{"formula": "CoNiCu3Al5", "sg": "P4mm", "case": "(110) surface, 6.2 Å film", "xc": "HSEsol", "largest spin moment on one atom [μB]": 1.649}